r2SCAN run on monoclinic CoSi₃₁B₁₆P₁₆ [No. 5] finished: D_calc = 2.74 g cm⁻³, formation energy with respect to competing phases = 86 meV/atom, crystal binding energy relative to isolated atoms = 4.90 eV/atom
r2SCAN run on monoclinic LiTi₂S₄ [No. 12] finished: D_calc = 3.03 g cm⁻³, formation energy with respect to competing phases = -6 meV/atom, electronic DOS g(E_F) = 0.44 per eV per atom